Relaxed structures from a DFT study of interstitial H in amorphous In-Sn oxide (In:Sn = 1:1)

They can include metastable forms and reference structures, such as a clean host or a free molecule. Learned potentials proposed many of the starting structures, and made any amorphous part.

A periodic cell (HIn28O98Sn28, charge -1), relaxed in r2SCAN:
155
Lattice="12.5874 0 0 0 12.5874 0 0 0 12.5874" pbc="T T T"
O 7.751 7.191 0.082
O 5.891 9.356 0.126
O 8.045 4.303 0.172
O 1.864 7.669 0.152
In 9.427 5.883 0.402
O 3.287 10.098 0.499
O 2.31 4.419 0.615
O 10.987 7.367 0.577
O 12.275 10.024 0.66
O 9.559 9.65 0.817
O 10.487 12.121 0.812
In 8.336 12.577 0.797
O 6.696 1.429 0.855
O 9.618 1.897 0.877
O 0.323 0.373 1.058
O 4.153 6.924 1.264
In 7.745 8.904 1.315
O 0.037 2.869 1.358
In 6.371 3.565 1.407
Sn 5.126 10.776 1.417
In 1.519 9.451 1.518
O 0.304 5.526 1.574
Sn 2.251 6.3 1.579
In 2.303 0.068 1.667
O 7.12 10.945 1.878
Sn 11.237 1.114 1.972
In 10.759 10.467 2.347
Sn 1.679 3.443 2.413
O 4.282 12.214 2.448
O 9.751 5.921 2.531
In 11.634 6.892 2.519
O 2.725 1.828 2.612
O 6.104 5.414 2.642
O 8.886 0.232 2.832
O 1.468 7.811 2.807
O 1.744 11.056 2.846
O 7.972 3.694 2.88
In 5.283 7.464 2.923
O 4.493 9.42 2.873
O 7.369 7.724 2.994
O 5.069 3.136 3.196
O 2.626 5.122 3.207
O 11.612 12.112 3.296
Sn 7.998 5.768 3.393
O 10.621 2.208 3.547
Sn 8.543 1.996 3.66
O 11.597 8.748 3.655
O 9.192 9.962 3.748
In 4.538 1.232 3.806
In 7.688 11.47 4.013
O 6.638 0.906 4.153
O 0.835 3.532 4.211
O 0.015 6.22 4.452
In 3.765 10.666 4.524
Sn 5.349 4.531 4.588
O 4.653 6.519 4.663
In 0.455 11.581 4.71
Sn 0.803 8.141 4.78
O 5.977 10.694 4.843
O 3.357 0.073 5.09
Sn 1.745 5.105 5.126
O 7.17 5.419 5.141
O 1.695 9.83 5.062
In 11.842 2.614 5.252
Sn 10.093 9.096 5.342
O 0.424 0.995 5.486
O 8.304 2.497 5.504
O 9.427 7.11 5.467
O 10.525 4.12 5.72
O 3.48 4.242 5.684
O 2.249 7.014 5.777
O 11.16 10.819 5.783
O 8.537 12.377 5.837
O 5.732 3.134 6.106
In 11.186 5.968 6.109
O 11.881 8.059 6.214
In 6.864 1.197 6.301
Sn 4.251 7.467 6.409
O 4.039 9.602 6.465
H 1.279 11.568 6.466
O 6.185 8.027 6.599
O 0.583 4.549 6.704
O 8.614 9.633 6.662
In 2.002 0.688 6.833
In 7.746 6.666 6.823
In 6.307 10.166 6.799
Sn 10.194 12.16 6.929
In 9.262 3.251 7.103
O 10.632 1.605 7.162
O 5.75 12.294 7.268
O 3.749 1.741 7.498
Sn 4.354 3.668 7.483
O 5.029 5.713 7.513
O 8.024 4.768 7.742
O 10.854 6.201 8.228
O 7.821 2.012 8.263
O 3.704 7.798 8.33
In 12.221 7.791 8.301
O 0.984 9.451 8.325
O 11.814 12.147 8.299
O 10.779 9.431 8.414
In 3.024 9.825 8.364
O 1.077 2.022 8.516
O 2.669 12.047 8.503
O 9.082 11.768 8.612
Sn 4.514 0.297 8.735
Sn 1.015 4.235 8.668
O 8.198 7.612 8.669
Sn 8.812 9.59 8.711
O 2.98 4.288 8.841
O 1.091 6.343 8.857
O 6.896 10.165 8.865
In 11.585 1.538 9.132
O 11.717 3.72 9.168
O 5.341 3.489 9.254
Sn 7.268 3.841 9.383
Sn 4.907 6.56 9.36
Sn 12.226 10.51 9.372
Sn 8.183 0.59 9.769
O 4.399 10.913 9.841
O 6.148 0.341 9.932
Sn 10.805 5.285 10.046
O 9.148 4.078 10.073
O 6.631 5.655 10.124
O 3.9 1.512 10.382
O 9.853 1.47 10.44
In 1.788 1.32 10.502
O 5.762 8.045 10.484
O 12.171 8.476 10.489
Sn 7.752 7.313 10.641
O 2.866 8.968 10.623
In 1.409 7.31 10.723
O 8.768 9.148 10.769
In 6.345 10.618 10.836
O 0.999 11.107 10.806
O 7.372 2.325 10.926
O 1.489 3.424 10.924
O 3.67 6.115 10.892
O 10.938 10.795 10.941
O 12.405 0.943 10.984
In 3.619 3.942 10.962
O 9.71 6.671 10.955
O 12.581 5.716 11.11
Sn 2.979 10.953 11.289
O 7.955 11.952 11.418
Sn 5.591 1.317 11.735
Sn 9.204 2.921 11.822
Sn 10.669 8.899 11.865
O 10.799 4.225 12.069
In 4.223 8.035 12.087
O 2.542 0.115 12.157
O 5.158 11.909 12.238
Sn 12.123 11.884 12.163
O 4.939 3.155 12.363
Sn 0.256 4.263 12.462

A periodic cell (HIn28O98Sn28, charge -1), relaxed in HSE06:
155
Lattice="12.5874 0 0 0 12.5874 0 0 0 12.5874" pbc="T T T"
O 7.751 7.193 0.052
O 5.87 9.376 0.109
O 8.051 4.286 0.171
O 1.836 7.676 0.17
In 9.417 5.878 0.377
O 3.274 10.111 0.514
O 10.948 7.375 0.578
O 2.289 4.458 0.656
O 12.262 10.03 0.666
O 6.691 1.433 0.823
O 9.619 1.872 0.84
O 9.544 9.639 0.84
O 10.471 12.1 0.816
In 8.32 12.575 0.786
O 0.286 0.409 1.049
O 4.119 6.967 1.276
In 7.718 8.901 1.275
O 0.052 2.903 1.373
In 6.357 3.541 1.388
Sn 5.113 10.786 1.413
In 1.508 9.467 1.528
O 0.277 5.571 1.582
Sn 2.224 6.325 1.598
In 2.279 0.096 1.658
O 7.104 10.937 1.875
Sn 11.195 1.087 1.97
Sn 1.681 3.462 2.427
In 10.74 10.455 2.361
O 4.268 12.24 2.404
O 9.71 5.921 2.515
In 11.589 6.896 2.527
O 2.715 1.845 2.605
O 6.069 5.392 2.609
O 8.856 0.239 2.818
O 1.483 7.838 2.817
O 1.686 11.096 2.807
O 7.946 3.666 2.86
In 5.257 7.47 2.926
O 7.335 7.702 2.934
O 4.516 9.449 2.893
O 5.074 3.127 3.217
O 2.607 5.144 3.217
Sn 7.944 5.743 3.32
O 11.589 12.102 3.293
O 10.595 2.193 3.531
Sn 8.514 1.986 3.662
O 11.59 8.733 3.659
In 4.538 1.218 3.779
O 9.202 9.962 3.787
In 7.697 11.462 4.021
O 6.633 0.902 4.162
O 0.839 3.561 4.22
O 0.021 6.236 4.463
Sn 5.354 4.523 4.598
In 3.803 10.653 4.568
O 4.684 6.515 4.671
In 0.457 11.592 4.689
Sn 0.813 8.146 4.777
O 6.008 10.689 4.879
O 1.704 9.836 5.013
O 3.387 0.057 5.071
Sn 1.757 5.124 5.134
O 7.184 5.43 5.097
In 11.843 2.606 5.201
Sn 10.11 9.109 5.377
O 0.449 1.021 5.457
O 8.297 2.501 5.493
O 9.471 7.142 5.542
O 3.489 4.259 5.689
O 10.581 4.106 5.768
O 2.277 7.027 5.758
O 11.152 10.829 5.796
O 8.549 12.394 5.83
O 5.736 3.151 6.117
In 11.211 5.972 6.126
O 11.919 8.069 6.227
In 6.867 1.192 6.299
Sn 4.271 7.454 6.418
H 1.235 11.582 6.436
O 4.054 9.571 6.461
O 6.203 8.008 6.615
O 0.624 4.606 6.726
O 8.632 9.666 6.691
In 2.014 0.684 6.805
In 7.77 6.657 6.814
In 6.339 10.148 6.821
Sn 10.179 12.152 6.945
In 9.27 3.229 7.086
O 10.625 1.582 7.174
O 5.774 12.295 7.282
O 3.751 1.739 7.486
Sn 4.352 3.664 7.484
O 5.004 5.711 7.526
O 8.045 4.757 7.719
O 10.903 6.187 8.245
O 7.825 2.009 8.256
O 3.74 7.81 8.334
In 12.236 7.792 8.314
O 11.791 12.131 8.316
O 0.993 9.444 8.373
O 10.789 9.428 8.427
In 3.03 9.813 8.355
O 2.726 11.992 8.387
O 1.089 2.016 8.542
O 9.066 11.767 8.617
Sn 4.509 0.291 8.718
Sn 1.025 4.254 8.67
O 8.213 7.621 8.66
Sn 8.827 9.588 8.731
O 2.979 4.259 8.85
O 1.103 6.353 8.908
O 6.906 10.148 8.892
In 11.6 1.53 9.126
O 5.356 3.49 9.239
O 11.756 3.715 9.191
Sn 7.281 3.837 9.358
Sn 4.927 6.561 9.361
Sn 12.222 10.509 9.384
Sn 8.182 0.597 9.766
O 6.145 0.34 9.92
O 4.365 10.918 9.866
O 9.16 4.05 10.05
Sn 10.815 5.262 10.051
O 6.659 5.654 10.078
O 3.89 1.47 10.364
O 9.851 1.469 10.426
In 1.781 1.363 10.544
O 5.781 8.02 10.489
O 12.148 8.476 10.509
Sn 7.769 7.304 10.62
O 2.872 8.949 10.658
In 1.369 7.335 10.761
O 8.823 9.115 10.768
In 6.314 10.655 10.829
O 0.993 11.088 10.816
O 7.373 2.323 10.907
O 3.723 6.098 10.894
O 9.688 6.61 10.94
O 12.409 0.915 10.968
O 1.516 3.436 10.976
In 3.629 3.957 10.953
O 10.948 10.796 10.954
O 12.571 5.709 11.128
Sn 2.958 10.938 11.306
O 7.94 11.959 11.411
Sn 5.589 1.312 11.71
Sn 9.205 2.917 11.805
Sn 10.672 8.923 11.891
O 10.799 4.209 12.065
In 4.234 8.022 12.077
O 2.515 0.103 12.156
O 5.157 11.925 12.239
Sn 12.117 11.887 12.17
O 4.926 3.134 12.341
Sn 0.252 4.285 12.491

A periodic cell (HIn28O98Sn28, charge -1), relaxed in r2SCAN:
155
Lattice="12.5874 0 0 0 12.5874 0 0 0 12.5874" pbc="T T T"
O 7.811 7.163 0.146
O 8.165 4.328 0.386
O 1.881 7.617 0.364
In 9.526 5.945 0.463
O 2.278 4.394 0.634
O 9.77 1.824 0.661
O 11.297 7.214 0.725
O 12.353 9.962 0.713
O 3.012 10.391 0.714
In 8.314 0.094 0.778
O 9.685 9.423 0.792
O 10.516 12.054 0.764
O 0.409 0.261 1.002
O 5.719 8.72 0.96
O 0.018 2.748 1.341
In 6.319 3.796 1.384
O 4.134 6.586 1.397
In 7.836 8.88 1.416
Sn 5.051 10.573 1.49
O 7.24 1.904 1.634
In 2.383 12.541 1.585
Sn 2.222 6.195 1.745
In 1.538 9.381 1.723
O 7.089 10.915 1.731
O 0.322 5.297 1.816
Sn 11.284 1.085 1.876
In 10.735 10.477 2.289
O 4.385 12.244 2.309
O 9.761 6.021 2.545
O 2.674 1.785 2.553
Sn 1.505 3.342 2.577
O 6.288 5.494 2.728
In 11.693 6.784 2.714
O 8.92 0.091 2.796
In 5.301 7.554 2.867
O 1.459 7.731 3.002
O 4.134 9.365 2.955
O 1.754 11.072 3.033
O 5.033 3.238 3.156
O 7.381 7.856 3.176
O 11.582 12.121 3.235
O 2.544 4.954 3.34
Sn 8.364 1.97 3.356
O 10.545 2.203 3.36
Sn 8.141 6.023 3.645
In 4.537 1.277 3.673
O 8.102 3.93 3.739
O 11.664 8.745 3.739
O 9.225 9.871 3.672
In 7.689 11.372 3.883
O 6.557 0.83 4.131
O 0.723 3.346 4.434
Sn 5.357 4.651 4.519
In 3.623 10.741 4.475
O 0.012 6.157 4.596
O 4.596 6.573 4.607
O 5.944 10.591 4.609
In 0.341 11.517 4.648
Sn 0.796 8.137 4.946
O 3.274 0.169 4.973
Sn 1.689 5.02 5.238
In 11.448 2.371 5.27
O 7.106 5.674 5.329
O 9.48 6.947 5.259
Sn 10.153 9.004 5.277
O 8.638 1.881 5.363
O 1.504 9.927 5.378
O 0.324 0.796 5.556
O 3.51 4.274 5.746
O 10.35 4.069 5.77
O 11.118 10.777 5.78
O 2.23 6.985 5.868
O 5.973 3.365 6.028
In 8.246 3.802 5.993
O 8.382 11.806 5.974
In 6.992 0.843 6.185
O 4.003 9.581 6.25
In 11.209 5.796 6.272
O 11.826 7.979 6.293
Sn 4.222 7.473 6.395
In 2.056 1.051 6.607
In 6.269 10.175 6.59
O 6.12 8.06 6.661
O 8.701 9.124 6.678
O 0.568 4.632 6.858
In 7.868 6.975 6.889
Sn 10.182 12.113 6.961
O 5.558 12.206 7.041
O 10.617 1.477 7.078
O 3.863 1.868 7.296
Sn 4.465 3.772 7.494
O 4.929 5.823 7.631
O 8.096 4.937 7.718
O 2.591 12.137 7.944
O 7.653 1.812 8.042
In 2.938 10.032 8.022
H 6.762 2.179 8.332
O 10.881 6.292 8.325
O 3.678 8.015 8.312
O 0.99 9.485 8.323
O 11.819 12.127 8.32
In 12.316 7.797 8.356
Sn 4.435 0.3 8.549
O 1.092 2.107 8.463
O 10.781 9.409 8.54
O 6.869 10.147 8.564
Sn 8.804 9.612 8.729
O 9.082 11.773 8.676
Sn 1.105 4.25 8.791
O 8.261 7.609 8.845
O 5.733 3.253 8.928
In 11.577 1.633 9.006
O 3.112 4.236 9.004
O 1.176 6.346 8.969
O 11.792 3.821 9.341
Sn 7.384 4.185 9.421
Sn 4.84 6.825 9.406
Sn 12.254 10.53 9.396
O 4.162 11.004 9.56
O 6.126 0.249 9.761
Sn 8.16 0.7 9.773
O 3.832 1.537 10.108
O 9.83 1.722 10.227
Sn 10.915 5.456 10.152
O 6.513 5.822 10.181
O 9.112 4.548 10.327
In 1.771 1.286 10.489
O 12.399 8.475 10.529
In 6.411 10.666 10.514
O 5.732 8.194 10.651
O 7.449 2.507 10.796
In 1.559 7.319 10.837
Sn 7.735 7.476 10.77
O 8.253 9.454 10.754
O 1.104 11.168 10.775
O 12.364 0.903 10.901
O 3.63 6.229 10.933
O 3.019 8.901 10.922
O 1.446 3.385 10.976
O 10.993 10.626 11.01
O 9.921 7.067 11.075
In 3.44 4.123 11.246
O 0.098 5.773 11.255
Sn 3.114 10.882 11.325
O 7.908 12.17 11.435
Sn 5.326 1.329 11.667
Sn 9.212 3.028 11.798
Sn 11.045 8.737 12.036
O 2.813 0.199 12.067
O 10.827 4.313 12.135
O 5.103 10.984 12.059
Sn 12.151 11.845 12.116
O 5.04 3.397 12.274
In 4.255 7.869 12.304
Sn 0.256 4.24 12.532

A periodic cell (HIn28O98Sn28, charge -1), relaxed in HSE06:
155
Lattice="12.5874 0 0 0 12.5874 0 0 0 12.5874" pbc="T T T"
O 7.81 7.171 0.11
O 8.162 4.322 0.362
In 9.507 5.945 0.446
O 1.845 7.616 0.372
O 9.779 1.823 0.635
O 2.258 4.417 0.666
O 11.255 7.221 0.739
O 12.334 9.96 0.732
O 3.024 10.367 0.715
In 8.317 0.117 0.781
O 9.667 9.425 0.788
O 10.516 12.061 0.765
O 0.396 0.278 1
O 5.704 8.725 0.953
O 0.017 2.77 1.364
In 6.325 3.785 1.381
O 4.098 6.632 1.414
In 7.814 8.877 1.38
Sn 5.053 10.584 1.477
In 2.378 12.557 1.583
O 7.255 1.914 1.652
In 1.524 9.394 1.714
O 7.083 10.902 1.735
O 0.304 5.327 1.819
Sn 2.196 6.218 1.762
Sn 11.275 1.081 1.873
O 4.4 12.283 2.235
In 10.713 10.478 2.279
O 9.733 6.016 2.53
O 2.669 1.795 2.552
Sn 1.512 3.349 2.584
O 6.278 5.477 2.724
In 11.654 6.774 2.723
O 8.899 0.09 2.794
In 5.294 7.562 2.866
O 1.481 7.762 3.006
O 4.194 9.406 2.974
O 1.763 11.085 3.014
O 7.374 7.84 3.131
O 5.039 3.233 3.168
O 11.584 12.102 3.215
O 2.52 4.966 3.342
Sn 8.351 1.959 3.382
O 10.54 2.165 3.372
In 4.565 1.264 3.643
Sn 8.122 6.015 3.622
O 8.117 3.928 3.736
O 11.659 8.713 3.747
O 9.246 9.87 3.69
In 7.708 11.35 3.892
O 6.57 0.833 4.149
O 0.722 3.36 4.431
Sn 5.35 4.655 4.518
In 3.62 10.732 4.488
O 0.015 6.161 4.595
O 4.616 6.575 4.614
In 0.336 11.515 4.629
O 5.971 10.617 4.651
O 3.318 0.161 4.945
Sn 0.793 8.13 4.936
Sn 1.685 5.025 5.241
In 11.462 2.37 5.265
O 7.124 5.691 5.311
O 9.497 6.958 5.265
Sn 10.171 9.001 5.286
O 1.492 9.922 5.339
O 8.619 1.906 5.38
O 0.368 0.796 5.525
O 10.367 4.064 5.782
O 3.496 4.289 5.755
O 2.237 6.989 5.849
O 11.135 10.768 5.789
O 5.957 3.422 6.029
In 8.249 3.826 5.977
O 8.444 11.824 5.957
In 7.03 0.8 6.196
In 11.211 5.798 6.273
O 11.846 7.973 6.301
O 3.988 9.566 6.253
Sn 4.217 7.458 6.403
In 2.091 1.032 6.576
In 6.219 10.157 6.613
O 6.112 8.047 6.666
O 8.721 9.124 6.678
O 0.584 4.654 6.867
In 7.876 6.988 6.875
Sn 10.207 12.097 6.975
O 10.671 1.446 7.059
O 5.572 12.208 7.056
O 3.858 1.869 7.303
Sn 4.457 3.773 7.495
O 4.889 5.824 7.648
O 8.093 4.944 7.702
O 2.623 12.115 7.886
O 7.65 1.791 8.043
In 2.927 10.019 8.032
H 6.772 2.18 8.325
O 10.911 6.28 8.332
O 3.688 8.018 8.312
O 0.984 9.485 8.349
O 11.808 12.106 8.349
In 12.319 7.796 8.363
Sn 4.433 0.288 8.545
O 1.093 2.111 8.483
O 10.775 9.407 8.561
O 6.866 10.144 8.562
Sn 8.799 9.615 8.718
O 9.073 11.773 8.669
Sn 1.11 4.253 8.788
O 8.266 7.619 8.832
O 5.755 3.262 8.898
In 11.592 1.626 9.006
O 3.105 4.215 9.022
O 1.171 6.345 9
O 11.818 3.825 9.363
Sn 7.394 4.194 9.405
Sn 4.827 6.819 9.413
Sn 12.244 10.516 9.422
O 4.126 11.006 9.562
O 6.133 0.235 9.75
Sn 8.163 0.707 9.77
O 3.826 1.49 10.102
O 6.524 5.828 10.148
O 9.837 1.719 10.212
Sn 10.925 5.455 10.157
O 9.13 4.535 10.303
In 1.772 1.317 10.508
O 12.38 8.461 10.543
In 6.418 10.693 10.507
O 5.724 8.169 10.646
Sn 7.725 7.485 10.744
O 8.229 9.459 10.732
O 7.469 2.521 10.769
O 1.086 11.116 10.811
O 12.383 0.866 10.885
O 3.632 6.23 10.941
In 1.539 7.323 10.859
O 3.011 8.891 10.939
O 1.455 3.386 11.028
O 10.998 10.613 11.035
O 9.918 7.058 11.07
In 3.422 4.15 11.293
O 0.088 5.769 11.274
Sn 3.106 10.872 11.333
O 7.906 12.2 11.442
Sn 5.32 1.327 11.657
Sn 9.22 3.031 11.779
Sn 11.035 8.731 12.047
O 5.099 10.966 12.042
O 2.78 0.176 12.066
O 10.823 4.314 12.136
Sn 12.154 11.839 12.125
O 5.026 3.407 12.283
In 4.252 7.877 12.303
Sn 0.243 4.255 12.558

A periodic cell (In28O98Sn28), relaxed in r2SCAN:
154
Lattice="12.5874 0 0 0 12.5874 0 0 0 12.5874" pbc="T T T"
Sn 0.226 4.235 0.008
O 7.804 7.112 0.137
O 8.144 4.275 0.403
O 1.881 7.598 0.361
In 9.509 5.916 0.485
O 9.748 1.796 0.736
O 2.282 4.394 0.689
O 11.275 7.182 0.74
O 12.353 9.93 0.724
O 3.045 10.366 0.717
In 8.325 0.01 0.774
O 9.681 9.396 0.809
O 10.516 12.021 0.767
O 5.707 8.716 0.946
O 0.421 0.239 1.01
O 0.037 2.732 1.382
O 4.123 6.578 1.394
In 7.815 8.85 1.376
In 6.412 3.691 1.528
Sn 5.061 10.568 1.506
O 7.202 1.764 1.638
In 2.415 12.545 1.595
In 1.552 9.379 1.724
O 7.102 10.886 1.736
O 0.322 5.297 1.843
Sn 2.216 6.205 1.784
Sn 11.302 1.042 1.89
In 10.709 10.448 2.318
O 4.42 12.249 2.308
O 2.702 1.761 2.607
Sn 1.533 3.31 2.619
O 9.758 5.964 2.566
O 6.247 5.467 2.732
In 11.676 6.769 2.737
O 8.929 0.017 2.811
In 5.283 7.531 2.87
O 1.476 7.734 3.013
O 4.15 9.35 2.975
O 1.78 11.061 3.026
O 7.369 7.834 3.15
O 5.065 3.179 3.232
O 11.592 12.077 3.238
Sn 8.381 1.879 3.365
O 10.556 2.147 3.372
O 2.557 4.939 3.362
O 8.04 3.854 3.619
Sn 8.105 6.003 3.601
In 4.577 1.202 3.744
O 9.215 9.857 3.717
O 11.663 8.715 3.755
In 7.684 11.366 3.958
O 6.605 0.818 4.25
O 0.745 3.32 4.464
In 3.628 10.668 4.54
Sn 5.348 4.61 4.585
O 0.035 6.14 4.605
O 4.624 6.542 4.642
In 0.371 11.478 4.632
O 5.962 10.514 4.651
O 3.294 0.1 5.015
Sn 0.807 8.104 4.963
In 11.473 2.344 5.269
Sn 1.703 4.995 5.262
O 7.125 5.619 5.3
O 9.474 6.951 5.275
Sn 10.16 8.994 5.3
O 8.715 1.898 5.37
O 1.537 9.886 5.363
O 0.33 0.752 5.543
O 10.404 4.087 5.647
O 3.518 4.215 5.772
O 11.158 10.746 5.788
In 8.327 3.826 5.893
O 2.246 6.949 5.889
O 8.427 11.875 6.02
O 6.007 3.335 6.151
In 7.088 0.978 6.346
In 11.223 5.785 6.279
O 11.832 7.95 6.314
O 4.029 9.515 6.322
Sn 4.244 7.415 6.434
In 2.027 0.987 6.637
In 6.335 10.129 6.629
O 8.681 9.169 6.686
O 6.14 8.006 6.75
O 0.574 4.6 6.875
In 7.912 6.971 6.877
Sn 10.241 12.104 6.954
O 5.689 12.195 7.045
O 10.678 1.469 7.095
O 3.879 1.787 7.274
Sn 4.435 3.687 7.547
O 8.232 4.95 7.618
O 4.957 5.702 7.619
O 2.602 11.989 7.866
In 2.97 9.878 8.122
O 7.854 2.027 8.195
O 10.896 6.228 8.341
O 11.862 12.102 8.326
Sn 4.407 0.139 8.446
In 12.3 7.753 8.385
O 3.721 7.873 8.368
O 1.001 9.415 8.353
O 1.106 2.054 8.499
O 10.8 9.388 8.54
O 6.905 10.199 8.632
O 9.148 11.755 8.687
Sn 1.1 4.214 8.8
O 8.322 7.609 8.824
Sn 8.83 9.598 8.762
In 11.58 1.595 9.04
O 1.178 6.307 8.995
O 3.091 4.174 9.055
O 5.609 3.339 9.209
Sn 7.541 3.949 9.16
O 11.806 3.764 9.365
Sn 4.939 6.668 9.412
Sn 12.276 10.502 9.406
O 4.215 10.955 9.563
O 6.109 0.373 9.721
Sn 8.234 0.674 9.72
O 3.741 1.411 9.963
O 6.67 5.689 10.028
Sn 10.91 5.386 10.165
O 9.854 1.672 10.338
O 9.13 4.388 10.283
O 12.385 8.43 10.55
In 1.73 1.258 10.569
In 6.47 10.605 10.606
Sn 7.773 7.362 10.736
O 5.774 8.067 10.656
Sn 5.478 1.988 10.772
In 1.563 7.309 10.842
O 8.281 9.369 10.79
O 1.123 11.146 10.778
O 12.332 0.856 10.932
O 7.446 2.428 10.892
O 3.031 8.909 10.91
O 3.675 6.189 10.954
O 11.003 10.589 11.015
O 1.415 3.334 11.056
O 9.913 6.967 11.08
O 0.105 5.726 11.271
Sn 3.154 10.901 11.343
In 3.315 4.186 11.393
O 7.876 12.161 11.394
Sn 9.236 2.988 11.853
O 2.794 0.188 12.079
Sn 11.044 8.71 12.056
O 5.132 11.029 12.076
Sn 12.162 11.794 12.139
O 10.807 4.297 12.175
O 4.946 3.192 12.25
In 4.261 7.859 12.288
